DFT results

Within LAK on r2SCAN geometries, an O atom (bonded to 4 Zn; 3.19 Å from the defect) at interstitial H (charge -1; as a hydroxyl; nearest metals Zn at 2.4 Å, Zn at 2.4 Å, Zn at 2.6 Å, Zn at 2.8 Å and In at 2.9 Å) in amorphous indium zinc oxide with an atomic In:Zn ratio of 1:5 (remark: such values missed their lab check; a learned potential made the glass; it may ionize in a larger cell; metals trap two of the electrons, and in HSE06 such forms are almost never as stable as charge +1) is found to have a ¹⁷O quadrupolar coupling constant C_Q of -1.70 MHz.

An O atom (bonded to 3 In and 1 Ga; 3.55 Å from the defect) at an O vacancy with two H 2.1 and 4.1 Å away (charge +2; as one H on metal and a hydroxyl; the missing O was bonded to 1 In and 2 Ga; the metals nearest to the vacant site are Ga at 2.4 Å, In at 2.5 Å, Ga at 2.6 Å, In at 3.2 Å and In at 3.3 Å) in amorphous In-Ga-Zn-O (In:Ga:Zn = 3:2:1) was studied in r2SCAN meta-GGA (remark: such values missed their lab check; a learned potential made the glass), where its ¹⁷O quadrupolar coupling constant C_Q equals 2.90 MHz and its asymmetry ηQ of the quadrupole coupling tensor equals 0.41.

An O atom (bonded to 3 Ga; 2.23 Å from the defect) at an O vacancy holding one H (charge +1; as H on metal; the missing O was bonded to 1 In and 2 Ga; nearest metals Ga at 1.7 Å, In at 2.1 Å, Ga at 2.3 Å, Ga at 3.2 Å and Ga at 3.4 Å) in amorphous indium gallium oxide with an atomic In:Ga ratio of 1:5 was studied in r2SCAN meta-GGA (remark: such values missed their lab check; a learned potential made the glass), where its ¹⁷O quadrupolar coupling constant C_Q equals 5.53 MHz and its asymmetry ηQ of the quadrupole coupling tensor equals 0.09.

Within HSE06 on r2SCAN geometries, an O atom (bonded to 2 Ga and 1 Zn; 2.58 Å from the defect) at an O vacancy with one H 2.6 Å away (charge -1; as H on metal; the missing O was bonded to 3 Ga; the metals nearest to the vacant site are Ga at 1.4 Å, Ga at 1.6 Å, Ga at 2.2 Å, Ga at 3.4 Å and Zn at 3.4 Å) in amorphous gallium zinc oxide with an atomic Ga:Zn ratio of 2:1 (remark: such values missed their lab check; a learned potential made the glass; metals trap two of the electrons) is found to have a ¹⁷O quadrupolar coupling constant C_Q of 6.03 MHz.